Calculated properties

With r²SCAN+U, we obtain for BaMnWO<sub>6</sub> (P312) an on-site magnetic moment m_Mn of 2.64 Bohr magnetons and an on-site magnetic moment m_W of 0.04 Bohr magnetons.
Calculations on LaNiZn<sub>2</sub> (Cmcm) with r²SCAN yield a wavelength at the reflectance minimum of 700 nm and a reflectivity at the bottom of the spectral dip of 53 %.
With r²SCAN+rVV10, we obtain for Sr2BiSbS5 (Cmc21) a hole effective mass along the c axis of 0.28 m_0, a m<sub>h</sub>* (∥ a) of 0.97 m_0 and a m<sub>h</sub>* (∥ b) of 6.6 m_0.
Calculations on Tb<sub>5</sub>Br<sub>8</sub> (C2/m) with r²SCAN+rVV10 yield a total magnetic moment without the 4f contribution of 0.50 μB per formula unit, a magnetic polarization J with 4f moments omitted of 0.015 T and a percentage spin polarisation at E<sub>F</sub> without 4f moments of 78.
Calculations on VNiAl<sub>2</sub> (P4/mmm) with r²SCAN yield a partial DOS of V 3d states at E<sub>F</sub> per eV and V atom of 1.00, a partial DOS of Ni 3d states at E<sub>F</sub> per eV and Ni atom of 0.53 and a partial DOS of Al 3p states at E<sub>F</sub> per eV and Al atom of 0.15.
Calculations on Sr<sub>2</sub>Pd<sub>6</sub>SiSb (C2/m) with r²SCAN yield an average Bader charge of Sr of 1.46 e, an average Bader charge of Pd of -0.61 e, an average Bader charge of Si of 0.79 e and an average Bader charge of Sb of -0.05 e.
With r²SCAN+rVV10, we obtain for RbNa<sub>2</sub>Ge<sub>2</sub>Br<sub>7</sub> (Imm2) a calculated E<sub>g</sub> (direct) of 1.50 eV.
With HSE06, we obtain for CaHfZr<sub>2</sub>N<sub>4</sub> (Imma) a calculated bandgap of 0.00 eV.
With r²SCAN, we obtain for Ti5MoGa2 (P-4m2) a real permittivity ε′ at 633 nm of -4.1 and an optical dielectric constant (imaginary part, 633 nm) of 25.
Calculations on Rb4Au2BiSb (Amm2) with r²SCAN+rVV10 yield a formation energy from the elements of -0.53 eV per atom.
With r²SCAN, we obtain for L12 CuAu<sub>3</sub> an ε″ (interband, 3 eV) of 9.2 and an ε″ (interband, 5 eV) of 4.8.
Calculations on MgPtO<sub>3</sub> (R3c) with r²SCAN+SOC yield a spin-orbit-induced spin splitting in the valence band of 150 meV, a conduction-band spin splitting of 36 meV and a k-linear conduction-band spin-splitting coefficient of 0.36 eV Å.
Calculations on Nb<sub>14</sub>RhIr (Cmmm) with r²SCAN yield a bandgap calculated with spin–orbit coupling (SOC) of 0.00 eV.
With r²SCAN+rVV10, we obtain for La<sub>6</sub>PSe<sub>3</sub>S<sub>2</sub> (C2/m) an ε″ (interband, 0.5 eV) of 48, an ε″ (interband, 0.75 eV) of 21, an ε″ (interband, 1 eV) of 7.0, an ε″ (interband, 1.25 eV) of 3.4, an ε″ (interband, 1.5 eV) of 2.0 and an ε″ (interband, 2 eV) of 1.6.
Calculations on Y<sub>5</sub>GaSe<sub>4</sub> (I4/m) with r²SCAN yield a DOS at the Fermi level of 0.30 per eV per atom.
Calculations on the 121Sb Mössbauer spectrum of MgV<sub>4</sub>Sb<sub>2</sub>(PO<sub>4</sub>)<sub>6</sub> (C2) with r²SCAN yield a Sb IS vs. InSb of -10.08 mm/s, a signed quadrupole coupling constant (QCC) of Sb of 5.46 mm/s, an electric field gradient (EFG) V<sub>zz</sub> at antimony nuclei of -12.4 ×10²¹ V/m² and an asymmetry parameter of the electric field gradient at Sb of 0.17.